* RP-phase Sr4Ti3O10 with 1 Ca_Sr per 2 f.u., stress-free, space group P1, the ideal Ruddlesden-Popper cell's axes a ≤ b: PBEsol on r2SCAN+rVV10 geometries (remark: not checked against measurements) avg. Sr Born effective charge (BEC, aa component) 2.47 e, ⟨Z*bb⟩ of Sr 2.47 e, mean Sr Born charge Z* parallel to the c axis 2.61 e, avg. Ca Born effective charge (BEC, aa component) 2.33 e, ⟨Z*bb⟩ of Ca 2.40 e, mean Ca Born charge Z* parallel to the c axis 2.99 e
* perovskite SrZrO3 with 1 Sc for Zr and 1 Nb for Zr in 8 formula units, lowest arrangement found, stress-free, space group P-1, pseudocubic axes a ≤ b ≤ c: PBEsol on r2SCAN+rVV10 geometries (remark: not checked against measurements) avg. Sr Born effective charge (BEC, aa component) 2.47 e, ⟨Z*bb⟩ of Sr 2.51 e, mean Sr Born charge Z* parallel to the c axis 2.52 e, avg. Zr Born effective charge (BEC, aa component) 5.95 e, ⟨Z*bb⟩ of Zr 5.99 e, mean Zr Born charge Z* parallel to the c axis 5.97 e